Calculated properties

When the N vacancy in β-silicon nitride (charge 0, spin 1/2, on the N site with 3 Si at a mean 1.73 Å, about Cs symmetry, nucleus: N with 3 Si at 1.73 to 1.76 Å, 4.25 Å from the atom with the most spin, mean of 2 alike) is calculated with hybrid DFT (HSE06), the principal ¹⁴N hyperfine value (smallest in size) is 6.18 MHz, the principal ¹⁴N hyperfine value (middle in size) is 6.21 MHz, the principal ¹⁴N hyperfine value (largest in size) is 9.23 MHz and the core-polarization part of the isotropic ¹⁴N hyperfine coupling is -0.79 MHz.
When N on Ga's site in wurtzite GaN (P63mc) (charge -1, spin 1/2, about Cs symmetry, nucleus: N with 2 N at 1.46 Å, part of the defect and with the most spin) is calculated with hybrid DFT (HSE06), the principal ¹⁴N hyperfine value (smallest in size) is 4.67 MHz, the principal ¹⁴N hyperfine value (middle in size) is 5.94 MHz, the principal ¹⁴N hyperfine value (largest in size) is 127 MHz and the core-polarization part of the isotropic ¹⁴N hyperfine coupling is -40.2 MHz.
We ran hybrid DFT (HSE06) on substitutional C on the Al site in wurtzite aluminum nitride (charge -2, spin 1/2, about Cs symmetry, nucleus: N with 4 Al at 1.83 to 1.89 Å, 2.75 Å from the atom with the most spin) (remark: this charge is never the stable one) and found that its principal ¹⁴N hyperfine value (smallest in size) is 6.21 MHz, its principal ¹⁴N hyperfine value (middle in size) is 6.30 MHz, its principal ¹⁴N hyperfine value (largest in size) is 9.75 MHz and its core-polarization part of the isotropic ¹⁴N hyperfine coupling is -0.85 MHz.
We ran hybrid DFT (HSE06) on Al on Si's site next to interstitial H in Si2N2O (Cmc21) (charge +1, spin 1/2, about C1 symmetry, nucleus: N with 2 Si at 1.77 Å and 1 Al at 1.88 Å, with the most spin) and found that its principal ¹⁴N hyperfine value (smallest in size) is -12.0 MHz, its principal ¹⁴N hyperfine value (middle in size) is -12.1 MHz, its principal ¹⁴N hyperfine value (largest in size) is 95.2 MHz and its core-polarization part of the isotropic ¹⁴N hyperfine coupling is -35.3 MHz.
We ran hybrid DFT (HSE06) on Mg on Si's site next to N on O's site in α-quartz SiO2 (P3221) (charge +2, spin 1/2, about C1 symmetry, nucleus: N with 2 O at 1.31 to 1.47 Å, part of the defect and with the most spin) and found that its principal ¹⁴N hyperfine value (smallest in size) is -4.82 MHz, its principal ¹⁴N hyperfine value (middle in size) is -7.98 MHz, its principal ¹⁴N hyperfine value (largest in size) is 135 MHz and its core-polarization part of the isotropic ¹⁴N hyperfine coupling is -46.0 MHz.